First-principles data

KH2PO3S in Cm / DFT (r2SCAN) / net spin moment: 0.00 μB per atom
YIr2BeSi in I4mm / DFT-PBEsol / net spin moment: 0.00 μB per atom
CuSe2 in Pa-3 / DFT (r2SCAN) / net spin moment: 0.00 μB per atom
BaNb2O6 in P-31m / DFT (r2SCAN) / net spin moment: 0.00 μB per atom
LiLuNi2B8 in Amm2 / DFT (r2SCAN) / net spin moment: 0.00 μB per atom
Pb2TmSbO6 in R-3 / DFT (r2SCAN) (remark: 4f moments left out) / net spin moment: 0.00 μB per atom
TlCuO in Cmcm / r2SCAN+rVV10 / net spin moment: 0.00 μB per atom
Cd2SnSiP4 in I-4 / r2SCAN+rVV10 / net spin moment: 0.00 μB per atom
LiLuS2 in R-3m / DFT (r2SCAN) / net spin moment: 0.00 μB per atom
Li2Si4O9 in R3 / r2SCAN+rVV10 / net spin moment: 0.00 μB per atom
LiGaTeCl2 in Pmn2_1 / DFT (r2SCAN) / net spin moment: 0.00 μB per atom
Li3Rh in P6/mmm / r2SCAN+D4 / net spin moment: 0.14 μB per atom
K2SiTe3 in P2_1/m / r2SCAN+rVV10 / net spin moment: 0.00 μB per atom
BaNb2O5 in I4_1/amd / DFT-PBEsol / net spin moment: 0.00 μB per atom
KBiS2 in P6_3/mmc / r2SCAN+rVV10 / net spin moment: 0.00 μB per atom
MgBe2F6 in C2 / DFT (r2SCAN) / net spin moment: 0.00 μB per atom
Zr5Pb3Sb in P6_3/mcm / DFT (r2SCAN) / net spin moment: 0.00 μB per atom
LuCo2Si2 in I4/mmm / DFT-PBEsol / net spin moment: 0.00 μB per atom
CaHg2F4 in I4/mmm / DFT (r2SCAN) / net spin moment: 0.00 μB per atom
Ba2SbTe2F3 in Aem2 / rev-vdW-DF2 / net spin moment: 0.00 μB per atom
Ra2BaCaBi2 in Immm / r2SCAN+rVV10 / net spin moment: 0.00 μB per atom
Ca2BeSi3N6 in P1 / DFT (r2SCAN) / net spin moment: 0.00 μB per atom
CaHg2Ge2 in I4/mmm / DFT (r2SCAN) / net spin moment: 0.00 μB per atom
LaAcAl2O6 in Fm-3m / DFT (r2SCAN) / net spin moment: 0.00 μB per atom
Au2Ga5Sb in P-3m1 / r2SCAN+rVV10 / net spin moment: 0.00 μB per atom
Li2Be2SiTe5 in P1 / DFT (r2SCAN) / net spin moment: 0.00 μB per atom
TiNI in P4_2/nmc / r2SCAN+D4 / net spin moment: 0.00 μB per atom
alpha-GeS / DFT (r2SCAN) / net spin moment: 0.00 μB per atom
Hf3O4F4 in Cmmm / hybrid DFT (HSE06) / net spin moment: 0.00 μB per atom
RbNaMg2F6 in Cmc2_1 / DFT (r2SCAN) / net spin moment: 0.00 μB per atom
BaThO3 in Imma / DFT (r2SCAN) / net spin moment: 0.00 μB per atom
HfP in Fm-3m / DFT-PBEsol / net spin moment: 0.00 μB per atom